ilmenite lithium metaniobate(11-20) slab, d_slab = 5.2 Å by HSE06@PBE → theoretical smallest direct gap 5.717 eV [measured: bulk LiNbO3 (R3c): smallest direct gap 4.3 eV (single crystal, 298 K, direct transition)]
orthorhombic ZnGaAlO4 (zinc gallium aluminum oxide) (space group Imma), Li atom occupying a Zn lattice site, 1 out of 4 by PBEsol → maximum local spin moment 0.101 Bohr magnetons
ZrSiC2 (space group P3m1) by HSE06@PBE → theoretical maximum gap around the Fermi energy 1.514 eV, theoretical ε(lowest unoccupied) − ε(highest occupied) 1.514 eV
tetragonal HfTaC2 (hafnium tantalum carbide) (space group P4/mmm), neutral vacancy on the C sublattice (next to 2 Hf and 4 Ta), 32 atoms per supercell, pure elements as reference by PBEsol → ΔE_f 0.77 eV
rhombohedral MgPbSeTe(11-20) slab (space group R3m), d_slab = 4.3 Å by HSE06@PBE → theoretical bandgap 2.57 eV
lacunar spinel GaSe8Ta4 by SCAN (remark: doubtful) → DOS near E_F (about ±0.4 eV) 0.387 states/eV per atom
monoclinic BiGaTe3 (bismuth gallium telluride) (space group C2/m) by r2SCAN → density ρ 7.064 g/cc, mean NN distance 2.873 Å, unit cell dimension a 19.38 Å, b-axis lattice constant 4.223 Å, length of lattice vector c 7.814 Å, lattice angle β of the conventional cell 103.4 °
orthorhombic ordered Hf0.75Zr0.25O2 (space group Pmm2), In atom occupying a Hf lattice site (site 1 of 2), 1 out of 6 by revPBE (remark: doubtful: it includes the strain energy of another functional's geometry) → substitution energy 8.06 eV
hexagonal MgCd2Se3 (magnesium cadmium selenide) (space group P6_3mc), (10-10) surface plane, d_slab = 11.3 Å by PBE → mean NN distance 2.598 Å, film thickness (nucleus to nucleus) 9.392 Å, shortest interatomic distance 2.482 Å
monoclinic MoS6Se2W3 (space group Cm), 2D slab, 2-layer by HSE03 → theoretical bandgap 1.55 eV
monoclinic yttrium orthotantalate (YTaO4) (space group P2_1), (100) surface plane, d_slab = 10.2 Å by PBEsol → theoretical bandgap 2.94 eV [measured: bulk YTaO4 (phase not stated): optical gap 5.2 eV (luminescence excitation spectrum)]
4H-carborundum, neutral O interstitial, 32-atom supercell at -0.75% (0001) epitaxial strain by r2SCAN → theoretical maximum gap around the Fermi energy 1.977 eV, theoretical ε(lowest unoccupied) − ε(highest occupied) 1.977 eV [measured: undoped SiC (4H, P63mc): band gap 3.27 eV]
trigonal Cu3Ni3SSe5 (space group P3m1) by PBEsol → formation enthalpy -0.16 eV atom⁻¹
monoclinic TiNb2TaC4 (titanium niobium tantalum carbide) (space group P2/m), neutral Nb-on-Ti antisite defect, 32 atoms per supercell, pure elements as reference by r2SCAN → ΔE_f 0.88 eV
rhombohedral indium(II) selenide (InSe) (space group R3m) by PBE+D3(BJ) → directionally averaged hole effective mass (harmonic mean) 0.108 m₀ [measured: hole mass 0.17 m_e (γ, along c, photoluminescence)]
orthorhombic Ge2Si2TiW(110) slab (space group F222), d_slab = 6.2 Å by LDA (remark: doubtful: it includes the strain energy of another functional's geometry) → γ_surf 2.29 J m-2
tetragonal LiBeAs (lithium beryllium arsenide) (space group P4/nmm), (100) surface plane, d_slab = 7.5 Å by HSE06@PBE → E_vac − E_CBM 2.52 eV
orthorhombic dibismuth triselenide (Bi2Se3) (space group Pnma), (100) surface plane, d_slab = 11.7 Å by MS2 (remark: doubtful: it includes the strain energy of another functional's geometry) → γ_surf 0.11 J m-2
AuInSeTe (space group R3m), Pb substituting for In, 1 in 7 by PBE (remark: doubtful) → DOS near E_F (about ±0.4 eV) 0.209 states/eV per atom
monoclinic HfS2Se2Te2Zr2 (space group C2) by PET-OMat-S (machine-learned potential) (remark: doubtful: it includes the strain energy of another functional's geometry) → ΔH_mix relative to Hf3S2Se2Te2 (C2) and Zr3S2Se2Te2 (C2) -0.404 meV per atom
trigonal S6SeSn2TeV2 (space group P3m1) by HSE03 → theoretical bandgap 0.00 eV
stannic sulfide (SnS2), neutral S-on-Sn antisite defect in a sheet, 36-atom cell, Sn-rich growth conditions by MACE-MPA-0 (machine-learned potential) → ΔE_f 3.81 eV
PtNiGeSi (space group P4mm), (110) surface, 9.4 Å film by PET-OMat-S (machine-learned potential) → γ_surf 0.67 J m-2
orthorhombic CdHg3STe3 (space group Pmm2) by MACE-MPA-0 (machine-learned potential) → volume per atom 34.4 Å³ per atom
KNa3Au8 (space group P3m1) by PET-MAD-S 1.6 (machine-learned potential) → volume per atom 21.0 Å³ per atom
orthorhombic NbWO4 (niobium tungsten oxide) (space group Cmmm) by LDA (remark: doubtful: it includes the strain energy of another functional's geometry) → formation enthalpy -2.65 eV atom⁻¹
orthorhombic HfSnO4 (hafnium tin oxide) (space group Cmmm), (010) surface plane, d_slab = 6.9 Å by PBE → γ_surf 0.92 J m-2
cubic Ta2VOs intermetallic (space group Fm-3m), neutral vacancy on the Os sublattice, 32 atoms/cell by PW91 → DOS near E_F (about ±0.4 eV) 0.860 states/eV per atom
rhombohedral sodium bismuth disulfide (NaBiS2) (space group R-3m), (11-20) surface plane, d_slab = 8.1 Å by PBEsol (remark: doubtful: it includes the strain energy of another functional's geometry) → γ_surf 0.44 J m-2
monoclinic NOTa (space group C2/m) by PBEsol → Ta–neighbour distance averaged over the 6 closest atoms 2.053 Å
hcp Re (space group P63/mmc), (11-20) surface, 6.9 Å film by PBE → γ_surf 3.21 J m-2
θ-TaN (space group P-6m2), (11-20) surface, 13.2 Å film by r2SCAN → mean NN distance 2.179 Å, film thickness (nucleus to nucleus) 11.60 Å, shortest interatomic distance 2.056 Å